Simulation summary

| Crystal | Space group | Case | Method | Remark | Result | experiment |
|---|---|---|---|---|---|---|
| Hf1 Nb1 O8 Ti1 V1 | Cm | - | DFT-r2SCAN | - | energy of formation -3.14 eV per atom | - |
| Mo1 Nb2 Si8 Ti1 | C222 | - | DFT-PBEsol | - | density of states within about 0.4 eV of the Fermi level 0.377 states/eV per atom; shear modulus (Hill average) 125.3 GPa; Young's modulus (Hill average) 305.3 GPa; Poisson's ratio (Hill average) 0.218 | - |
| F2 Lu1 Se2 Y1(112̄0) | R3̄m | 4.0 Å thick layer | r2SCAN+SOC | doubtful: it includes the strain energy of another functional's geometry | surface energy 0.51 J/m² | - |
| Ge2 Hf1 N4 | Fd3̄m | - | vdW-DF-C09 | - | hole mass (harmonic mean over directions) 0.866 m_e | - |
| ordered Sn₀.₅Ge₀.₅S₀.₅Se₁.₅ | P3m1 | Sn-site Ta, 1-in-4 doping, with -1.6% equibiaxial strain parallel to (0001) | DFT (LDA) | doubtful: it includes the strain energy of another functional's geometry | substitution energy -1.37 eV | - |
| Pt1 S1 Te1 | P3̄m1 | neutral antisite S on the Pt sublattice (next to 6 S), 24-atom supercell | r2SCAN+D3(BJ) | - | mean outward shift of the defect site's first shell of neighbours 0.202 Å; largest shift of a host atom 0.472 Å | - |
| Ge1 S1 Se1 | P3m1 | sheet, 3-layer | RPBE+D3 | - | cleavage energy 0.29 J/m² | - |
| ordered Si₀.₅Ge₀.₅O₂ | P6₃ | - | WC | doubtful: it includes the strain energy of another functional's geometry | energy of mixing from SiO2 and GeO2 in the P6322 structure 12.23 meV/atom | - |
| γ-molybdenum monocarbide(112̄0) | P6̄m2 | 8.7 Å thick layer | DFT-PBEsol | - | surface energy 3.77 J/m² | - |
| As1 Cd2 P1 Te6 | Cm | - | PBE+D3(BJ) | - | mean distance from P to its 4 nearest neighbours 2.443 Å; mean distance from As to its 4 nearest neighbours 2.532 Å | - |
| Al1 Mo1 Ti2 | Fm3̄m | neutral vacant Al site, relative to the pure elements, supercell of 32 atoms | DFT-PBE | doubtful: it includes the strain energy of another functional's geometry | defect formation energy 2.80 eV | - |
| α-lithium aluminate | - | -0.75% biaxial strain in the (0001) plane ({111} of the parent cubic lattice) | HSE06@PBE | - | computed widest gap near the Fermi level 8.572 eV; computed gap between filled and empty levels 8.572 eV | - |
| zinc-blende aluminum nitride | - | neutral vacant Al site, 32-atom supercell | DFT-PBE | - | net spin moment of the cell 3 μB; largest spin moment on one atom 0.424 μB | - |
| rock-salt LaP | Fm-3m | (001) surface, 12.0 Å film | DFT-PBE | doubtful | density of states within about 0.2 eV of the Fermi level 0.058 states/eV per atom | - |
| Al1 Cu3 | P2₁/m | - | DFT-PBEsol | - | energy of formation -0.11 eV per atom | Al1 Cu3 (phase not stated): formation enthalpy -16.8 kcal/mol, or -0.182 eV/atom (298 K) |
| ordered W₀.₇₅Mo₀.₂₅(010) | Immm | 8.9 Å thick layer | DFT-PBE | - | density of states within about 0.2 eV of the Fermi level 0.754 states/eV per atom | - |
| Ag2 K1 Sb1 Te4 | I4̄2m | - | DFT-PBEsol | doubtful: the gap is so narrow that the bands may be inverted | hole mass (harmonic mean over directions) 0.480 m_e | - |
| Cd1 Ge1 I4 | Pm | sheet, 3-layer | HSE06@PBE | doubtful: the step to a band edge, which was taken from another method's bands, may not hold here | ionization potential 6.29 eV | - |
| InGaAlN3 | P3m1 | neutral Ga vacancy (site 2 of 2), 36-atom cell | DFT-PBEsol | - | mean outward shift of the defect site's first shell of neighbours 0.240 Å; largest shift of a host atom 0.338 Å | - |
| ordered In₀.₄Ga₀.₄Al₀.₂P₀.₄As₀.₆ | Cm | - | r2SCAN+D3(BJ) | - | computed band gap 1.07 eV | - |
| ZnWO4 | P2/c | (001) surface, 7.5 Å film | HSE06@PBE | - | ionization potential 8.82 eV | - |
| Ga1 Lu3 O6 | R3̄ | - | SevenNet-l3i5 (machine-learned potential) | - | energy of formation -3.23 eV per atom | - |
| ordered ZnS₀.₂Se₀.₄Te₀.₄(112̄0) | R3m | 6.1 Å thick layer | DFT-PBEsol | - | ionization potential 5.50 eV | - |
| Al1 As1 B2 P2(112̄0) | P3m1 | 8.7 Å thick layer | HSE06@PBE | - | electron affinity 4.35 eV | - |
| β-gallium selenide | - | sheet, layer number N = 1 | DFT (LDA) | - | hole mass (harmonic mean over directions) 3.009 m_e | - |
| PdPtSTe | R3m | - | MS2 | - | density of states within about 0.2 eV of the Fermi level 0.526 states/eV per atom; mean Fermi velocity 6.459 10⁵ m/s | - |
| niobium phosphide(110) | I4₁md | 7.0 Å thick layer | DFT-PBEsol | - | mean distance to the nearest neighbour 2.449 Å; distance between the film's outermost nuclei 5.966 Å; shortest distance between two atoms 2.377 Å | - |
| Ta2Nb2V2C5N | Pm | - | DFT-PBEsol | - | density 9.215 g/cm³; mean distance to the nearest neighbour 2.077 Å; lattice constant a 5.032 Å; lattice constant b 5.828 Å; lattice constant c 5.040 Å; β of the conventional cell 118.1 ° | - |
| W2MoSi6 | C222 | - | DFT (LDA) | doubtful: it includes the strain energy of another functional's geometry | energy of formation -0.41 eV per atom | - |
| As1 B2 Sb1 | P4̄m2 | Sb-site Si, 1 out of 8 | DFT-PBE | - | lattice constant a 3.539 Å; lattice constant c 5.034 Å; mean distance from the doped site to its 4 nearest neighbours 2.061 Å; change in volume per atom -2.304 % | - |
| Ga1 Lu1 O3 | C2/m | - | DFT-r2SCAN | - | volume 12.9 Å³ per atom | - |
| Ti₅Al₂C₃ MAX phase | - | Ti-site Hf (site 1 of 3), 1 out of 20 | DFT (LDA) | - | substitution energy 0.34 eV | - |